Computed values

[HSE06] LiPSe₃ (C2/m, #12): calculated Eg = 1.94 eV
[PBEsol] Nb₂In₇C (R-3m, #166): calculated Eg = 0.00 eV
[r2SCAN] montroydite (mercuric oxide): calculated Eg = 1.62 eV [observed: band gap = 2.15 eV (300 K)]
[HSE06] BiInSe₂ (R-3m, #166): calculated Eg = 0.00 eV